First-principles data

LaCuAl3 (space group Fmm2) was studied in PBEsol, where its theoretical band gap equals 0.00 eV.